r2SCAN ΔSCF gives Si on Al's site next to Zn on Al's site in alpha-Al2O3 (R-3c) (charge 0, atom: O with 1 Si at 1.82 Å, 2 Al at 1.84 to 1.88 Å and 1 Zn at 2.25 Å, 1.8 Å from the defect) (remark: such values missed their lab check) a core-level O 1s binding-energy shift (relative to the perfect crystal) of -0.04 eV, an initial-state part of the O 1s shift (relative to the perfect crystal) of 0.09 eV and a final-state (screening) part of the O 1s shift (relative to the perfect crystal) of -0.13 eV. r2SCAN+rVV10 gives a (10-10)-cut slab of B4 (wurtzite, P63mc) AlN with 6 cationic layers and vacuum on both sides (unpassivated slab, 3×2 in-plane supercell, 1 In in place of Al per 92 Å², dopants in the second cation plane) (remark: not checked against measurements; the k-mesh can miss a band edge) an ionisation energy (face near the dopants) of 5.76 eV, an ionisation energy (far face) of 5.84 eV, an electron affinity (face near the dopants) of 2.69 eV, an electron affinity (far face) of 2.77 eV and a calculated band gap (counting any surface states) of 3.1 eV.